With DFT-r2SCAN, we obtain for VCu₆Zn₅ (space group Cmmm) a Cu–Zn nearest-neighbor distance of 2.51 Å and a V–Cu nearest-neighbor distance of 2.56 Å.